Computed values

| crystal | functional | reaction enthalpy at 298 K [kJ mol⁻¹] |
|---|---|---|
| the gas-phase reaction SiBr3Cl → SiBr2Cl + Br | CCSD(T)//PBE0-D3(BJ) | 371.7 |